We ran r2SCAN+D3(BJ)-ATM on ordered SnS1.5Se0.5 in P-1 ((100) in-plane biaxial strain of +1.6%) and found that its energy relative to the unstrained structure is 5.606 meV/atom and its half-trace of the in-plane stress tensor (compression negative) is 2.240 GPa.